Calculated properties

According to r²SCAN, triclinic ordered Sn0.0625Ge0.6875Si0.25 in P1, no. 1 has a density of states within about 0.4 eV of the Fermi energy of 0.042 states/eV per atom.
According to HSE, neutral O_i in trigonal Ta10Ga6C in P-31m, no. 162 (34-atom cell) has a density of states within about 0.4 eV of the Fermi energy of 0.250 states/eV per atom.
According to r²SCAN, cubic MgCo in Fd-3m, no. 227 has a density of states within about 0.4 eV of the Fermi energy of 0.809 states/eV per atom, a spin polarization around the Fermi energy of -56.79 % and a largest atomic spin magnetic moment of 1.979 μB.
According to optPBE-vdW, orthorhombic Mg2LaPd in Cmcm, no. 63 has a density of states within about 0.4 eV of the Fermi energy of 0.605 states/eV per atom.